1. Sc2Pt8GaSb (space group R3m), at 3 GPa: PBE calculated electronic band gap 0.00 eV
2. orthorhombic PbCdTi2 (space group Pmmm): PBE bulk elastic modulus 89 GPa
3. ZrSnC2 (space group P-4m2): PBEsol CBM effective mass 0.31 m0
4. ZrSeTe, freestanding sheet, ε_yy = +2%, other strain components zero, y in-plane and ⊥ shortest lattice vector: LDA density of electronic states g(E) within roughly 0.2 eV on either side of the Fermi level 0.255 states/eV per atom, E_strain 1.730 meV atom⁻¹, uniaxial membrane stress (negative in compression) 0.895 N/m